Computed values

compound, system, theory, remark, "Et − Ev (+1/0), Si [eV]", "EC − Et (+1/0, Si) [eV]", defect level (+1/0) above EV of a-SiO2 [eV], "EC − Et (+1/0, a-SiO2) [eV]"
interstitial hydrogen near the SiO2/Si(110) heterointerface, "0.3 Å into the Si from interface 1, bonded to 1 Si at charge +1, bonded to 1 Si at charge -1", DFT-HSE06, one site in one model; one charge is only metastable; its rebonding leaves an atom further out short of a bond; this method missed its lab check, 1.29, -0.16, 4.82, 2.65